| Compound | System | Method | Remark | ΔH(298 K) of reaction [eV] |
|---|---|---|---|---|
| the reaction Pt(acac)2(g) + H2(g) → Pt(s) + 2 CH3C(O)CHCCH2(g) + 2 H2O(g) | acac: acetylacetonate | ωB97M-V with measured sublimation enthalpies | this method missed its lab check | 1.50 |